Calculated properties

rev-vdW-DF2 run on ScRhTe (F-43m) finished: V/N = 21.1 Å3/atom